crystal  symmetry  functional  remark  energy of mixing from SnTe and GeTe in the Pnma structure [meV/atom]
Sn7GeTe8  Cm  rev-vdW-DF2  doubtful: the cell and its end members may not have kept one structure  7.489